First-principles data

* amorphous SiO2 with 4.1 OH per 100 Å² of surface, reaction O-H* + Zr(NMe2)4 → O-Zr(NMe2)3* + HNMe2 (with further changes of bonds; Zr(NMe2)4 = tetrakis(dimethylamido)zirconium), at a gas pressure of 10 Pa, in a 1.45 nm² simulation cell: transition-state theory on r2SCAN+rVV10 (remark: not checked against measurements; an upper limit; one patch of a glass that a learned potential made; other bonds change too; the slab has a lower form) Arrhenius desorption energy E_des of the gaseous product, T = 250 °C 1.12 eV, log10 of the pre-exponential of the product desorption step in s⁻¹ at 250 °C 17.4, lg(k_des/s⁻¹) for gaseous product desorption, T = 250 °C 6.6